Computed values

H-terminated Si(100)-(2×1) (initially one H per dimer atom) with 6.8 H atoms per nm² replaced by I, recoil ejection of SiI from the surface, kick along the outward normal to the group SiI as a whole, which has 3 Si-Si bonds to the surface and whose Si lies 2.45 Å below the highest atom, 1.18 nm² cell at 0 K, one trajectory after a recoil of 27.43 eV, the departing fragment being the kicked atoms with any ligands that hung on them, less any that have broken away / r²SCAN molecular dynamics / restoring (binding) force on the ejecting fragment at 9.01 fs 3.14 eV/Å / restoring (binding) force on the ejecting fragment at 18.32 fs 4.27 eV/Å / restoring (binding) force on the ejecting fragment at 27.76 fs 2.69 eV/Å / restoring (binding) force on the ejecting fragment at 37.35 fs 1.76 eV/Å / restoring (binding) force on the ejecting fragment at 47.11 fs 1.53 eV/Å / restoring (binding) force on the ejecting fragment at 57.09 fs 1.49 eV/Å